DFT results

We ran r2SCAN+rVV10 on a sheet of rhombohedral Bi2Te3 (space group R-3m) (1 layer) and found that its electron affinity is 4.35 eV. Experiment gives Bi2Te3 (R-3m) an electron affinity of 5.2 eV.
When a freestanding sheet of antimony trisulfide (space group C2/m, monoclinic) (2-layer) is calculated with PBEsol+D3(BJ), the electron affinity is 4.83 eV.
When a freestanding sheet of germanium telluride is calculated with r2SCAN, the electron affinity is 3.31 eV.
When the InAlCTe(112̄0) surface (space group R3m, rhombohedral) (7.7-Å-thick slab) is calculated with revTPSS, the electron affinity is 3.81 eV.
When the In₃P₂As(1 0 0) surface (space group Imm2, orthorhombic) (6.3-Å-thick slab) is calculated with PBE, the electron affinity is 4.34 eV.
We ran r2SCAN+D3(BJ) on the IGZO(112̄0) surface (space group R3m, rhombohedral) (4.9-Å-thick slab) (remark: doubtful: the cells may differ in a second way, such as a distortion that only some of them made, so their differences needn't come from the stated change) and found that its electron affinity is 4.37 eV.
When the (112̄0) surface of PbCdTe₂ (lead cadmium telluride) (space group R3̄m, rhombohedral) (8.8-Å-thick slab) is calculated with PBEsol, the electron affinity is 4.24 eV.
We ran PBE on the HInO₂(1 0 0) surface (space group Pmn2₁, orthorhombic) (10.0-Å-thick slab) and found that its electron affinity is 4.96 eV.
We ran PBEsol on the Al₂PAs(112̄0) surface (space group R3m, rhombohedral) (3.9-Å-thick slab) and found that its electron affinity is 3.83 eV.
When the In₂SeS(1 0 0) surface (space group Pmn2₁, orthorhombic) (6.1-Å-thick slab) is calculated with LDA, the electron affinity is 5.01 eV.
We ran rev-vdW-DF2 on a freestanding sheet of GeBi₂Te₄ (space group R3̄m, rhombohedral) (2-layer) and found that its electron affinity is 4.43 eV.
When the GeSc₂Te₄(1 0 0) surface (space group I4̄m2, tetragonal) (8.9-Å-thick slab) is calculated with LDA, the electron affinity is 4.49 eV.
When the (10-10) surface of Zn2SSe (space group P63mc) (10.3 Å film) is calculated with PBE, the electron affinity is 4.00 eV.
When a sheet of SnSb2Te4 (space group R-3m) (1 layer) is calculated with LDA, the electron affinity is 4.55 eV.
When the Ge₂Si(1 0 0) surface (space group Pmn2₁, orthorhombic) (H-passivated thin film, t = 8.0 Å) is calculated with HSE06, the electron affinity is 3.04 eV.
We ran HSE06 on a slab cut parallel to the (101̄0) plane of zinc selenide (approx. thickness 10 Å, O instead of the outermost Se) and found that its electron affinity is 3.86 eV.
When the hexagonal germanium dioxide(0001) surface (7.6-Å-thick slab) is calculated with PBE+D3(BJ), the electron affinity is 5.51 eV.
When the (010) surface of InAl2GaAs3Sb (space group Cm) (8.3 Å film) is calculated with PBE0@PBE, the electron affinity is 3.43 eV.
When the (112̄0) surface of Y₃AlN₄ (yttrium aluminum nitride) (space group R3̄m, rhombohedral) (6.7-Å-thick slab) is calculated with PBE, the electron affinity is 1.80 eV.
When a slab cut parallel to the (100) plane of CsCNS (approx. thickness 8 Å, O instead of the outermost S) is calculated with HSE06@PBE, the electron affinity is 0.90 eV.
We ran PBE0@PBE on the (001) surface of galena (PbS) (space group Fm-3m) (6.0 Å film) and found that its electron affinity is 2.37 eV. When PbS (Fm-3m) is measured, the electron affinity is 4.6 eV (300 K).
We ran PBE+D3(BJ) on the tin(0001) surface (space group P6₃/mmc, hexagonal) (H-passivated thin film, t = 3.8 Å) and found that its electron affinity is 4.35 eV.
When a freestanding sheet of PbGe₃Se₄ is calculated with PBE (remark: doubtful), the electron affinity is 3.62 eV.
We ran PBE+D3(BJ) on the AsP(112̄0) surface (space group R3m, rhombohedral) (12.7-Å-thick slab) and found that its electron affinity is 4.62 eV.
When the (010) surface of CdHg4Se4Te (space group Imm2) (4.5 Å film) is calculated with PBE, the electron affinity is 4.26 eV.
We ran PBEsol on the (112̄0) surface of MgZn₃O₄ (magnesium zinc oxide) (space group R3m, rhombohedral) (6.5-Å-thick slab) and found that its electron affinity is 4.12 eV.
We ran r2SCAN+rVV10 on the zircon-type lutetium orthovanadate(1 1 0) surface (5.0-Å-thick slab) and found that its electron affinity is 4.49 eV.
When the potassium trisulfide(1 0 0) surface (space group Cmc2₁, orthorhombic) (3.6-Å-thick slab) is calculated with PBEsol, the electron affinity is 2.90 eV.
We ran PBE0@PBE on the Li₄PCl(112̄0) surface (space group R3̄m, rhombohedral) (10.5-Å-thick slab) and found that its electron affinity is 2.21 eV.
When a freestanding sheet of arsenic triselenide (space group C2/m, monoclinic) (number of layers: 1) is calculated with LDA, the electron affinity is 4.66 eV.
When the (0 1 0) surface of MgZnO₂ (magnesium zinc oxide) (space group Pmc2₁, orthorhombic) (5.7-Å-thick slab) is calculated with HSE06@PBE, the electron affinity is 3.79 eV.
We ran LAK on the (112̄0) surface of GaAlP₂ (gallium aluminum phosphide) (space group P3m1, trigonal) (7.8-Å-thick slab) and found that its electron affinity is 3.61 eV.